We ran GGA-PBEsol on Cu3Zn in P4/mmm and found that its phonon-induced electrical resistivity parallel to the basal plane at 300 K is 2.910 μΩ cm, its phonon resistivity ρph parallel to c at T = 300 K is 2.908 μΩ cm, its electron-phonon coupling constant λ is 0.188 and its electronic mean free path at T = 300 K is 25.67 nm.
When SrCo2In2 in I4/mmm is calculated with SevenNet-0 (machine-learned potential) (remark: without LO-TO splitting), the top zone-centre optical mode is 200 cm⁻¹.
When Al6 As1 P3 Sb2 in #156 is calculated with r²SCAN (remark: without LO-TO splitting), the top zone-centre optical mode is 452 cm⁻¹.
When MnRuNiAl in F-43m (+1.5% uniaxial strain along [001]) is calculated with GGA-PBEsol, the mean density of states in a window of roughly ±0.2 eV centred on EF is 0.676 states/eV per atom, the average Fermi velocity is 1.580 10⁵ m/s, the spin polarization near EF is 69.93 %, the max. atomic spin moment ms is 3.112 μ_B, the strain energy is 1.421 meV atom⁻¹ and the uniaxial stress (+ tensile, − compressive) is 2.339 GPa.
We ran GGA-PBEsol on HfAu2 in I4/mmm and found that its atomic volume is 18.0 Å³/atom.
When Al1 As4 Ga2 In1 in #111 is calculated with PET-MAD-S 1.6 (machine-learned potential), the atomic volume is 24.2 Å³/atom.
We ran r²SCAN on As1 Ga1 In1 N1 in #6 and found that its formation energy per atom is -0.06 eV/atom.
We ran GGA-PBEsol on rutile VO2 in #136 (uniaxial [110] strain of +1%) and found that its calculated band gap Eg is 0.00 eV. Experiment gives unstrained VO2 (monoclinic) a band gap of 0.7 eV (semiconducting phase below 68 C).
When Nb1 Rh1 in #10 is calculated with PET-OMat-S (machine-learned potential), the lowest zone-center optical phonon frequency (negative if imaginary) is 83.22 cm⁻¹.
We ran PET-MAD-S 1.6 (machine-learned potential) on Hf1 La2 O7 Zr1 in #8 (at 15 GPa) and found that its atomic volume is 12.5 Å³/atom.
When Al1 Nb1 Ni2 in #123 is calculated with SevenNet-0 (machine-learned potential) (remark: without LO-TO splitting), the top zone-centre optical mode is 267 cm⁻¹.
When CdI2-type VI2 in #164 (uniaxial [1-100] strain of +3%) is calculated with HSE06+D3, the calculated band gap Eg is 3.53 eV.
We ran r²SCAN on In1 N4 Sc2 Y1 in #65 (+0.5% biaxial strain parallel to (001)) and found that its calculated band gap Eg is 1.17 eV.
When Cu2 V3 in #139 is calculated with GGA-PBEsol (remark: without LO-TO splitting), the top zone-centre optical mode is 319 cm⁻¹.
We ran r2SCAN+rVV10 on Sc2RuNi in P4/mmm (at 10 GPa) (remark: doubtful) and found that its average Fermi velocity is 4.281 10⁵ m/s.
When TiPt2S3Se3 in P3m1 (on the lattice of HfPt2S3Se3) is calculated with HSE06+D3(BJ), the calculated smallest direct gap is 0.494 eV.